Formula, Space group, Case, Functional, Remark, Result
arsenopyrite-type rhodium diphosphide, -, "Se_P, 4e (0.34, 0.62, 0.13)", r²SCAN with HSE06 band edges, further charges may be stable, transition level above valence band (+1/0) 0.78 eV; transition level below conduction band (+1/0) 0.04 eV
Al3GaAs4, "P-43m, cubic", As_Ga, r²SCAN with HSE06 band edges, -, transition level above valence band (+2/+1) 0.52 eV; transition level below conduction band (+2/+1) 1.38 eV; transition level above valence band (+1/0) 0.98 eV; transition level below conduction band (+1/0) 0.92 eV